Computed values

## bixbyite In2O3 (space group Ia-3, #206)
an optimally tuned hybrid (PBE-based) results
short-range HFX fraction α_SR (tuned): 21.9 %
WF spread Ω for the orbital used to tune the hybrid: 1.40 Å²

## triclinic ZnMoO4
an optimally tuned hybrid (PBE-based) results
short-range HFX fraction α_SR (tuned): 24.1 %
WF spread Ω for the orbital used to tune the hybrid: 1.04 Å²